First-principles data

monoclinic Cd₃ZnSe₃Te (Cm) (-1.5% uniaxial strain along [100]) was studied in MACE-MPA-0 (machine-learned potential), where its E_strained − E_unstrained equals 0.934 meV/atom and its axial stress under uniaxial loading (tensile positive) equals -0.658 GPa.

SnGeSiO6 (P312) (-4.5% biaxial strain in the (0001) plane) was studied in optB88-vdW, where its E_strained − E_unstrained equals 66.13 meV/atom and its mean in-plane normal stress in the tension-positive convention equals -24.68 GPa.

Within DFT-PBEsol, zinc-blende BP (F-43m) (-2.4% uniaxial strain along [001], other dimensions held) is found to have an E_strained − E_unstrained of 7.321 meV/atom and an axial stress under uniaxial loading (tensile positive) of -8.530 GPa.

beta-HfMo2O8 (C2/c) (-1% biaxial strain in the (001) plane) was studied in DFT-PBEsol, where its E_strained − E_unstrained equals 1.658 meV/atom and its mean in-plane normal stress in the tension-positive convention equals -2.116 GPa.

triclinic Ba₃As₂P₄N₈O₆ (P1̄) (-2.4% uniaxial strain along [001]) was studied in MACE-MPA-0 (machine-learned potential), where its E_strained − E_unstrained equals 3.657 meV/atom and its axial stress under uniaxial loading (tensile positive) equals -3.478 GPa.

Within vdW-DF3-opt1, orthorhombic GaO (Imm2) (+0.5% uniaxial strain along [010]) is found to have an E_strained − E_unstrained of -0.016 meV/atom and an axial stress under uniaxial loading (tensile positive) of 0.458 GPa.

tetragonal CuBiOTe (P4/nmm) (-0.75% uniaxial strain along [100]) was studied in PET-MAD-S 1.6 (machine-learned potential), where its E_strained − E_unstrained equals 0.338 meV/atom and its axial stress under uniaxial loading (tensile positive) equals -0.737 GPa.

Within DFT-r2SCAN, rhombohedral LiScAlBiO₆ (R3) (-1.5% uniaxial strain along [1-100]) is found to have an E_strained − E_unstrained of 1.519 meV/atom and an axial stress under uniaxial loading (tensile positive) of -2.977 GPa.

Hg3Zn2Te5 (I-4m2) (-1.2% uniaxial strain along [001]) was studied in Stillinger-Weber (force field), where its E_strained − E_unstrained equals 0.510 meV/atom and its axial stress under uniaxial loading (tensile positive) equals -0.430 GPa.

Mg3ZnO4 (Pm-3m) (+2% biaxial strain in the (001) plane) was studied in N12, where its E_strained − E_unstrained equals 6.132 meV/atom and its mean in-plane normal stress in the tension-positive convention equals 5.434 GPa.

orthorhombic CoAsS (Pmn2₁) (+3.6% shear strain between [010] and [001]) was studied in DFT-r2SCAN, where its E_strained − E_unstrained equals 7.815 meV/atom and its shearing stress (τ) equals 4.724 GPa.

trigonal MgCd₃S₃Se (P3m1) (+1.2% biaxial strain in the (0001) plane) was studied in DFT-r2SCAN, where its E_strained − E_unstrained equals 2.068 meV/atom and its mean in-plane normal stress in the tension-positive convention equals 1.067 GPa.

Hf2SnS3Se3 (P3m1) (-1.5% biaxial strain in the (0001) plane) was studied in rVV10, where its E_strained − E_unstrained equals 4.903 meV/atom and its mean in-plane normal stress in the tension-positive convention equals -2.176 GPa.

monoclinic CdMg₃S₂Te₂ (Pm) (-0.75% biaxial strain in the (001) plane) was studied in DFT-PBEsol, where its E_strained − E_unstrained equals 0.765 meV/atom and its mean in-plane normal stress in the tension-positive convention equals -0.588 GPa.

In3Al2AsSb4 (R3m) (-0.5% biaxial strain in the (0001) plane) was studied in r2SCAN+D4, where its E_strained − E_unstrained equals 0.536 meV/atom and its mean in-plane normal stress in the tension-positive convention equals -0.558 GPa.

Within DFT-PBEsol, MgCdZn2TeSe3 (Cm) (+0.75% shear strain between [010] and [001]) is found to have an E_strained − E_unstrained of 0.096 meV/atom and a shearing stress (τ) of 0.157 GPa.